Computed values

Within DFT (r2SCAN), AlPdSc2 (P4/mmm, tetragonal) (remark: metallic, and in good metals electrons carry most of the heat) is found to have a bulk-to-shear modulus ratio of 2.18, a speed of longitudinal sound waves of 5.62 km/s, a transverse wave speed cT of 3.00 km/s, an average acoustic velocity of 3.35 km/s, a characteristic Debye temperature Θ of 376 K and a κ_min of 0.92 W/m-K.